First-principles data

Calculations on orthorhombic rubidium thallium fluoride (RbTlF2) (space group Amm2) (3 + 3 superlattice) with r2SCAN+rVV10 yield a mean Rb–neighbor distance (5 nearest neighbors) of 2.737 Å.